At the r²SCAN level, WMn₄Al (space group F-43m, No. 216) shows a shear modulus of 98.4 GPa, a Young's modulus of 245 GPa, a Poisson ratio of 0.25, a density of 9.41 g/cm³, a hydrostatic bulk modulus of 162 GPa and a universal anisotropy index of 0.03.

At the r²SCAN+U level, BaV₃O₈ (space group P2₁/m, No. 11) shows an electron density of states mass of 14 m_e, an effective density of conduction states at 300 K of 1.3e+21 per cm³, a distance to the next conduction band of its spin of 0.00 eV, a hole mass of 9.6 m_e, a hole density of states mass of 13 m_e and an effective density of valence states at 300 K of 1.2e+21 per cm³.

At the r²SCAN level, Pt9ZnAl2 (space group P4/mmm) shows a mean Bader charge (Pt) of -0.57 e, a mean Bader charge (Zn) of 0.79 e and a mean Bader charge (Al) of 2.19 e.

According to r²SCAN, V₆RhCu (space group Pm-3, No. 200) has a states at the Fermi level per eV per atom of its element (V 3d) of 0.98, a states at the Fermi level per eV per atom of its element (Rh 4d) of 0.19 and a states at the Fermi level per eV per atom of its element (Cu 3d) of 0.27.

At the r²SCAN+U level, K2PbNi(NO2)6 (space group Fm-3) shows an effective density of valence states at 300 K of 1.1e+20 per cm³, a distance to the next valence band of its spin of 0.17 eV and a distance to the valence top of the other spin of 0.61 eV.

At the r²SCAN level, Ti2Mn4Al3 (space group P-3m1) shows a shear modulus of 66.7 GPa, a Young's modulus of 161 GPa, a Poisson ratio of 0.21, a density of 5.15 g/cm³, a hydrostatic bulk modulus of 91.1 GPa and a universal anisotropy index of 1.4.

At the r²SCAN+rVV10 level, K₂CuVTe₄ (space group Fddd, No. 70) shows a field gradient Vzz (K) of -0.35 ×10²¹ V/m², a field gradient's asymmetry (K) of 0.82, a quadrupole coupling size (K) of 0.514 MHz, a highest NQR line (K) of 0.284 MHz, a field gradient Vzz (Cu) of -0.82 ×10²¹ V/m² and a field gradient's asymmetry (Cu) of 0.46.

According to HSE06, MgV8O20 (space group Pm) has a calculated band gap of 0.98 eV.